Simulation summary

DFT (r2SCAN) gives B substituting for Si at the Σ9 (221)[1-10] symmetric tilt grain boundary in diamond-cubic Si (substituting at Si site lying 2.9 Å from the boundary plane, total charge -1, one solute atom per 1.33 nm²) (remark: not checked against measurements; no finite-size charge correction) a segregation energy from a substitutional site in bulk Si (negative if bound) of 0.03 eV.